{"compound": "tetragonal ordered BeTe₀.₅S₀.₅", "space_group": "I4̄2d", "method": "DD-r2SCANH with spin-orbit coupling", "minimum direct energy gap less the fundamental gap with the dielectric-dependent hybrid DD-r²SCANH [eV]": 0.00}
{"compound": "monoclinic La₂GaN₃", "space_group": "C2/c", "method": "DD-r2SCANH with spin-orbit coupling", "minimum direct energy gap less the fundamental gap with the dielectric-dependent hybrid DD-r²SCANH [eV]": 0.13}
{"compound": "monoclinic RuN₃Cl₂", "space_group": "C2/m", "method": "DD-r2SCANH with spin-orbit coupling", "minimum direct energy gap less the fundamental gap with the dielectric-dependent hybrid DD-r²SCANH [eV]": 0.14}
{"compound": "rhombohedral Be₄Al₃Si₅C₇N₃", "space_group": "R3m", "method": "DD-r2SCANH", "minimum direct energy gap less the fundamental gap with the dielectric-dependent hybrid DD-r²SCANH [eV]": 1.59}
{"compound": "rhombohedral PbTiO₃", "space_group": "R3m", "method": "DD-r2SCANH with spin-orbit coupling", "minimum direct energy gap less the fundamental gap with the dielectric-dependent hybrid DD-r²SCANH [eV]": 0.08}
{"compound": "orthorhombic MgZn₂O₃", "space_group": "Immm", "method": "DD-r2SCANH with spin-orbit coupling", "minimum direct energy gap less the fundamental gap with the dielectric-dependent hybrid DD-r²SCANH [eV]": 0.76}
{"compound": "Y2Mo4O15", "space_group": "P21/c", "method": "DD-r2SCANH with spin-orbit coupling", "minimum direct energy gap less the fundamental gap with the dielectric-dependent hybrid DD-r²SCANH [eV]": 0.06}
{"compound": "rhombohedral CsTaF₆", "space_group": "R3̄", "method": "DD-r2SCANH with spin-orbit coupling", "minimum direct energy gap less the fundamental gap with the dielectric-dependent hybrid DD-r²SCANH [eV]": 0.10}
{"compound": "tetragonal LiBe₂AlS₄", "space_group": "I4̄", "method": "DD-r2SCANH", "minimum direct energy gap less the fundamental gap with the dielectric-dependent hybrid DD-r²SCANH [eV]": 0.00}
{"compound": "monoclinic CsRbGa₂TaO₅(AsO₄)", "space_group": "P2₁", "method": "DD-r2SCANH with spin-orbit coupling", "minimum direct energy gap less the fundamental gap with the dielectric-dependent hybrid DD-r²SCANH [eV]": 0.06}
{"compound": "triclinic Mg₂Sb₃(BF₄)₄F₉", "space_group": "P1", "method": "DD-r2SCANH with spin-orbit coupling", "minimum direct energy gap less the fundamental gap with the dielectric-dependent hybrid DD-r²SCANH [eV]": 0.05}
{"compound": "monoclinic ordered Cs₂Te₁.₅Se₀.₅S", "space_group": "Pm", "method": "DD-r2SCANH with spin-orbit coupling", "minimum direct energy gap less the fundamental gap with the dielectric-dependent hybrid DD-r²SCANH [eV]": 0.00}
{"compound": "monoclinic YAl₃O₆", "space_group": "C2/c", "method": "DD-r2SCANH with spin-orbit coupling", "minimum direct energy gap less the fundamental gap with the dielectric-dependent hybrid DD-r²SCANH [eV]": 0.29}
{"compound": "rhombohedral ordered Mg₀.₇₅Zn₀.₂₅O₂", "space_group": "R3̄", "method": "DD-r2SCANH with spin-orbit coupling", "minimum direct energy gap less the fundamental gap with the dielectric-dependent hybrid DD-r²SCANH [eV]": 0.09}
{"compound": "hexagonal HgO", "method": "DD-r2SCANH with spin-orbit coupling", "minimum direct energy gap less the fundamental gap with the dielectric-dependent hybrid DD-r²SCANH [eV]": 0.19}
{"compound": "orpiment (As₂S₃)", "method": "DD-r2SCANH with spin-orbit coupling", "minimum direct energy gap less the fundamental gap with the dielectric-dependent hybrid DD-r²SCANH [eV]": 0.26}